First-principles data

| compound | space group | case | method | remark | result |
|---|---|---|---|---|---|
| WPdNi | Cmcm, #63 | - | hybrid DFT (HSE06) | - | computed bandgap 0.00 eV |
| Sb2CrO2Se3 | I4/mmm, #139 | - | DFT (r2SCAN) | - | lowest optical-branch frequency at the BZ center (negative for an imaginary mode) -41.55 cm-1 |
| TiGeO4 | I-4m2, #119 | lattice parameters set to TiSnO4 values | r²SCAN+D3(BJ)-ATM | - | lowest optical-branch frequency at the BZ center (negative for an imaginary mode) 141.5 cm-1; average high-frequency dielectric constant 5.220; polarization-averaged long-wavelength refractive index 2.285; Δn (ne − no) 0.060 |
| Ag2AuSn2 | P3m1, #156 | at 3 GPa | PET-OMat-S (machine-learned potential) | doubtful: the cells may differ in a second way, such as a distortion that only some of them made, so their differences needn't come from the stated change | lowest optical-branch frequency at the BZ center (negative for an imaginary mode) 25.15 cm-1 |
| HfTa2C2 | Immm, #71 | - | DFT (r2SCAN) | - | a 3.208 Å; lattice parameter b 4.337 Å; cell parameter along the c axis 9.833 Å; D_calc 13.70 g/cm³; avg. NN distance rNN 2.199 Å; average nearest-neighbor distance around Ta (CN = 4) 2.176 Å |
| AgCoSeS | Cm, #8 | - | hybrid DFT (HSE06) | - | average volume per atom 18.6 A^3/atom |
| Ba2BO3Br | P321, #150 | - | DFT-PBEsol | - | average volume per atom 24.2 A^3/atom |
| ZrSnO4 | I41/a, #88 | - | MS-PBEl | doubtful: the cell and its end members may not have kept one structure | mixing energy relative to ZrO2 and SnO2 in the P42/nmc structure -12.46 meV per atom |
| CuO | P42/mmc, #131 | biaxially strained by +4.5% in the (100) plane, cell otherwise fixed | hybrid DFT (HSE06) | - | lowest optical-branch frequency at the BZ center (negative for an imaginary mode) 167.1 cm-1 |
| epsilon-Ti2N | P42/mnm | +1.5% uniaxial strain along [110], other dimensions held | DFT (r2SCAN) | without LO-TO splitting | maximum zone-center phonon frequency (no LO-TO splitting) 634 cm-1 |
| K2AuBr3Cl | Amm2 | - | r²SCAN+SOC | - | average volume per atom 33.0 A^3/atom |
| ScPO4 | P21/c, #14 | - | DFT-PBEsol | - | transverse acoustic velocity vT in polycrystalline form 5.556 km/s; Debye temperature (elastic) 875.2 K |
| Pt5PdGe2Si | Amm2, #38 | - | OFR2 | - | electronic density of states near the Fermi level (within about 0.2 eV) 0.223 states/eV per atom |
| MoAlB4 | P6/mmm, #191 | -2.4% axial strain along [1-100] at fixed cross-section | DFT (r2SCAN) | without LO-TO splitting | maximum zone-center phonon frequency (no LO-TO splitting) 969 cm-1 |
| AlBAs2 | R3m, #160 | at 15 GPa | DFT (r2SCAN) | - | volumetric strain -11.83 % |
| Sc2NiAs | Amm2 | -3% biaxial strain in the (001) plane | DFT (r2SCAN) | - | lowest optical-branch frequency at the BZ center (negative for an imaginary mode) 140.7 cm-1 |
| Na2HgCl4 | Cmmm | - | DFT (r2SCAN) | - | static dielectric constant 6.5 |
| CaAuAs | P-6m2, #187 | - | hybrid DFT (HSE06) | - | formation enthalpy -0.90 eV per atom |
| KInCl4 | I-4, #82 | - | DFT-PBEsol | - | lowest optical-branch frequency at the BZ center (negative for an imaginary mode) -43.54 cm-1; average high-frequency dielectric constant 2.622; polarization-averaged long-wavelength refractive index 1.619; Δn (ne − no) -0.014 |
| Mn3Ge4S3Se4 | R3m, #160 | - | DFT (r2SCAN) | not the ground state | average volume per atom 20.3 A^3/atom |
| Cd2Zn2SSe3 | Amm2 | - | Stillinger-Weber (force field) | - | average volume per atom 24.4 A^3/atom |
| VFeSb | P63/mmc, #194 | - | PBEsol+SOC | doubtful | maximum spin magnetic moment on a single atom 0.324 μB |
| AlNO4 | P21, #4 | - | hybrid DFT (HSE06) | - | computed bandgap 7.75 eV |
| Ti2Nb2N3 | C2/m, #12 | - | SOGGA | - | average volume per atom 11.0 A^3/atom |